Calculated properties

HSE06 run on Cl1 F5 Sn2 (No. 107) (remark: without LO-TO splitting) finished: top optical phonon = 551 cm⁻¹
rVV10 run on Nb2 O11 W2 (No. 166) (remark: without LO-TO splitting) finished: top optical phonon = 1005 cm⁻¹
HSE06 run on Mo1 Zn4 Zr1 (No. 216), +0.5% equibiaxial strain in (111) (remark: without LO-TO splitting) finished: top optical phonon = 318 cm⁻¹
PBEsol run on La1 Pd4 Zn1 (No. 65) (remark: without LO-TO splitting) finished: top optical phonon = 261 cm⁻¹
MACE-MPA-0 (machine-learned potential) run on Ge1 La1 Zn1 (No. 191) (remark: without LO-TO splitting) finished: top optical phonon = 184 cm⁻¹
PBEsol run on Mg2STe (I-42d) (remark: without LO-TO splitting) finished: top optical phonon = 332 cm⁻¹
LDA run on InGaSSe (P63mc) (remark: without LO-TO splitting) finished: top optical phonon = 314 cm⁻¹
PBEsol run on Ge1 In2 S1 (No. 166) (remark: without LO-TO splitting) finished: top optical phonon = 164 cm⁻¹